Computed values

We ran HSE06 on the oxygen vacancy (V_O) close to the interface of indium-terminated InP(001) with Al$_{2}$O$_{3}$ (1.1 Å into the amorphous Al2O3 from interface 1, the upper cation-terminated (001) face of InP against Al2O3, at a site bonded to 2 Al + 1 In) (remark: one site in one model; a lower structure may be missing; this method missed its lab check; includes rebonding) and found that its vertical charge transition level above the InP VBM (charge +2 → +1) is 1.54 eV, its E(q = +1, geometry of q = +2) − E(q = +1, relaxed geometry) is 0.58 eV, its vertical charge transition level above the InP VBM (charge +1 → +2) is 0.34 eV, its E(q = +2, geometry of q = +1) − E(q = +2, relaxed geometry) is 0.63 eV and its ΔQ (+2/+1) is 6.4 amu^½ Å.